Formula  Symmetry  Case  Method  Result
La-Lu-Co-Sn compound LaLu3Co2Sn5  No. 8  -  HSEsol  D(E) averaged from about 0.4 eV below to about 0.4 eV above E_F 0.387 states/eV per atom; Lu4Co2Sn5–La4Co2Sn5 mixing energy (C2/m endmembers as reference) -5.086 meV per atom
Co-Cu compound Co4Cu  No. 139  neutral copper vacancy, supercell size: 25 atoms  OFR2  D(E) averaged from about 0.4 eV below to about 0.4 eV above E_F 1.007 states/eV per atom; spin polarization ratio near the Fermi energy -68.79 %; net spin magnetization integrated over the cell 34.68 μ_B; highest spin moment of any atom 1.789 μ_B